| Crystal | Case | Theory | C–H distance between the reacting atoms in the transition state [Å] | H–Ru distance between the reacting atoms in the transition state [Å] | C–Ru distance between the reacting atoms in the transition state [Å] |
|---|---|---|---|---|---|
| bare ruthenium(0001) | reaction Ta(NMe2)5 → C10H29N5Ta* + H* (by C-H scission; Ta(NMe2)5 = pentakis(dimethylamido)tantalum) at a full inhibitor layer of acetylacetone (enol) (bound by Hacac → C5H7O2* + ½ H2; 2.5 per nm²), less one molecule per cell,, supercell area of 1.57 nm² | r2SCAN+rVV10 | 1.62 | 1.61 | 2.34 |